{"compound": "CuSr₂LiO₄", "space_group": "I4/mmm", "method": "DFT-r2SCAN", "crystallographic density D_x [g/cm^3]": 4.89, "ΔE vs. competing phases [meV per atom]": 2, "cohesive energy (E_coh) [eV per atom]": 4.71}
{"compound": "CdI2-type vanadium diiodide", "method": "r2SCAN+rVV10", "crystallographic density D_x [g/cm^3]": 5.28, "ΔE vs. competing phases [meV per atom]": -164, "cohesive energy (E_coh) [eV per atom]": 3.47, "measured": "density = 5 g/cm³ (273 K), cohesive energy = 3.4 eV per atom (heats of formation)"}